Calculated properties

gaseous ReO3, name: rhenium trioxide by ωB97X-D3(BJ) -> distance between the central Re atom and a coordinating O atom 1.695 Å, O-Re-O bond angle 116 deg
gaseous ReO3⁺, singlet, cation of: rhenium trioxide by ωB97X-D3(BJ) -> distance between the central Re atom and a coordinating O atom 1.667 Å, narrowest O–Re–O angle 106 deg, ∠(O–Re–O)_max 107 deg
gaseous ReOF⁻, doublet, anion of: fluorooxorhenium by ωB97X-D3(BJ) -> distance between Re and O 1.696 Å, distance between Re and F 1.915 Å, F–Re–O angle 180 deg
gaseous ReO2(NH2)⁺, doublet, cation of: amidodioxorhenium by ωB97X-D3(BJ) -> distance between the central Re atom and a coordinating O atom 1.663 Å, distance between Re and N 1.866 Å, N–Re–O angle 117 deg, O-Re-O bond angle 116 deg